Calculated properties

Task: estimate the r²SCAN (VASP, cutoff ev: 450, mesh ang: 45) result for the Σ5(310) grain boundary of Co doped interstitially with C at site 1.
Answer: segregation energy per defect -0.89 eV and EGB 0.68 J/m^2